First-principles data

Calculations on CsCl-type HfOs (relaxed using the r2SCAN functional) with DFT (r2SCAN) yield a ballistic conductance per area (across the (001) plane) of 0.264 ×10¹⁵ S/m², a ballistic conductance per area (across the (110) plane) of 0.271 ×10¹⁵ S/m² and a ballistic conductance per area (across the (111) plane) of 0.274 ×10¹⁵ S/m².
With r2SCAN + spin-orbit coupling, we obtain for shandite-type Pd3Pb2Se2 (relaxed using the r2SCAN functional) a ballistic conductance per area (across the (0001) plane) of 0.207 ×10¹⁵ S/m², a ballistic conductance per area (across the (10-10) plane) of 0.183 ×10¹⁵ S/m², a ballistic conductance per area (across the (11-20) plane) of 0.180 ×10¹⁵ S/m² and a ballistic conductance per area (across the (10-11) plane) of 0.188 ×10¹⁵ S/m².
Calculations on Ge4 Y5 (space group Cmce) (r2SCAN-optimized geometry with lattice parameters b < c < a) with DFT (r2SCAN) yield a ballistic conductance per area (across the (111) plane) of 0.251 ×10¹⁵ S/m².
With LAK, we obtain for YZn3 (space group Pnma) (r2SCAN structure, axes b < a < c) a ballistic conductance per area (across the (001) plane) of 0.318 ×10¹⁵ S/m², a ballistic conductance per area (across the (100) plane) of 0.431 ×10¹⁵ S/m², a ballistic conductance per area (across the (010) plane) of 0.484 ×10¹⁵ S/m², a ballistic conductance per area (across the (110) plane) of 0.470 ×10¹⁵ S/m², a ballistic conductance per area (across the (101) plane) of 0.435 ×10¹⁵ S/m² and a ballistic conductance per area (across the (011) plane) of 0.470 ×10¹⁵ S/m².
Calculations on Rh1 Sr2 (space group Fm-3m) (relaxed using the r2SCAN functional) with r2SCAN + spin-orbit coupling (remark: the lattice has imaginary phonons at 295 K in one or more functionals) yield a ballistic conductance per area (across the (001) plane) of 0.413 ×10¹⁵ S/m², a ballistic conductance per area (across the (110) plane) of 0.449 ×10¹⁵ S/m² and a ballistic conductance per area (across the (111) plane) of 0.470 ×10¹⁵ S/m².
Calculations on Ni3 Si5 Y2 (space group Ibam) (relaxed using the r2SCAN functional, c the shortest axis and b the longest) with DFT (r2SCAN) yield a ballistic conductance per area (across the (111) plane) of 0.334 ×10¹⁵ S/m².
With DFT (PBEsol), we obtain for Al1 Au1 Sc1 (space group P-62c) (relaxed using the r2SCAN functional) a ballistic conductance per area (across the (0001) plane) of 0.378 ×10¹⁵ S/m², a ballistic conductance per area (across the (10-10) plane) of 0.193 ×10¹⁵ S/m², a ballistic conductance per area (across the (11-20) plane) of 0.187 ×10¹⁵ S/m² and a ballistic conductance per area (across the (10-11) plane) of 0.319 ×10¹⁵ S/m².
Calculations on Al4 Ba3 Pt4 (space group Cmcm) (r2SCAN-relaxed structure, b < a < c) with DFT (PBEsol) yield a ballistic conductance per area (across the (111) plane) of 0.264 ×10¹⁵ S/m².
With DFT (r2SCAN), we obtain for Ca2 Mg1 Pt2 (space group Immm) (remark: not checked against measurements) a ballistic conductance per area (across the (111) plane) of 0.541 ×10¹⁵ S/m² and a ballistic conductance per area (mean over all planes) of 0.509 ×10¹⁵ S/m².
Calculations on Pt1 Ta1 Te5 (space group Cmcm) (r²SCAN geometry, a < b < c setting) with r2SCAN + spin-orbit coupling (remark: without dispersion, so weakly bound layers or chains may lie too far apart) yield a ballistic conductance per area (across the (001) plane) of 0.170 ×10¹⁵ S/m², a ballistic conductance per area (across the (100) plane) of 0.237 ×10¹⁵ S/m², a ballistic conductance per area (across the (010) plane) of 0.0383 ×10¹⁵ S/m², a ballistic conductance per area (across the (110) plane) of 0.230 ×10¹⁵ S/m², a ballistic conductance per area (across the (101) plane) of 0.235 ×10¹⁵ S/m² and a ballistic conductance per area (across the (011) plane) of 0.118 ×10¹⁵ S/m².
Calculations on Ca2 Mg1 Pd2 (space group Immm) with DFT (r2SCAN) (remark: not checked against measurements) yield a ballistic conductance per area (across the (111) plane) of 0.551 ×10¹⁵ S/m² and a ballistic conductance per area (mean over all planes) of 0.522 ×10¹⁵ S/m².
With r2SCAN + spin-orbit coupling, we obtain for Al1 Hf3 N1 (space group Cmcm) (r2SCAN cell and atomic positions, with b > c > a) a ballistic conductance per area (across the (111) plane) of 0.670 ×10¹⁵ S/m².